First-principles data

formula, space group, method, longest distance from O to its first shell of neighbours [Å]
triclinic CuWO₄, No. 2, r²SCAN, 2.047